{"formula": "cubic perovskite SrGeO3", "case": "(211) surface plane", "xc": "r²SCAN", "surface energy γ [J/m²]": 0.98}
{"formula": "Nb2RuB2", "sg": "P4/mnc, #128", "xc": "r²SCAN", "ΔEf [eV per atom]": -0.69}
{"formula": "LaPdSb2", "sg": "P4/nmm, #129", "case": "neutral Pd vacancy", "xc": "r²SCAN", "change in net spin moment caused by a single vacancy [μ_B]": 0.00}
{"formula": "tsumoite (BiTe)", "xc": "DFT-LDA", "calculated bandgap [eV]": 0.00}